Q: What does MS1 give for MgFeIr<sub>2</sub> [P4/mmm, no. 123]?
A: The DOS near E<sub>F</sub> (about ±0.4 eV) is 0.754 states/eV per atom and the maximum local spin moment is 2.454 μ_B.

Task: estimate the DFT (PBEsol) result for Hf<sub>5</sub>Zr<sub>2</sub>C<sub>3</sub>N<sub>4</sub> [Cm, no. 8].
Answer: DOS near E<sub>F</sub> (about ±0.4 eV) 0.239 states/eV per atom

Q: What does HSE06 hybrid DFT give for a neutral vacant bismuth site (5-fold site) in Hf<sub>2</sub>GaBi<sub>3</sub> [P-4m2, no. 115] (supercell size: 24 atoms)?
A: The DOS near E<sub>F</sub> (about ±0.4 eV) is 0.385 states/eV per atom.

Q: What does HSE06 hybrid DFT give for an indium dopant on a zinc site (next to 12 Zn) in TaZn<sub>7</sub> [Fm-3m, no. 225] (site fraction 1/28)?
A: The DOS near E<sub>F</sub> (about ±0.4 eV) is 0.258 states/eV per atom.